{"compound": "Zn2Si2SbAs3", "space_group": "C2", "method": "r2SCAN", "average Zn Bader charge [e]": 0.53, "average Si Bader charge [e]": 0.96, "average Sb Bader charge [e]": -0.28, "average As Bader charge [e]": -0.89}
{"compound": "Rb3LaCe2S6", "space_group": "C2/m", "method": "HSE06", "theoretical direct band gap [eV]": 3.01}
{"compound": "KVTeO6", "space_group": "P-31c", "method": "r2SCAN", "n(Te 5p) per atom summed over filled states": 1.2, "VBM-referenced center of mass of the occupied Te 5p partial DOS [eV]": -4.81, "n(O 2p) per atom summed over filled states": 4.9, "VBM-referenced center of mass of the occupied O 2p partial DOS [eV]": -1.89}
{"compound": "Pd5GaP", "space_group": "P4/mmm", "method": "r2SCAN", "formation energy [eV atom⁻¹]": -0.58}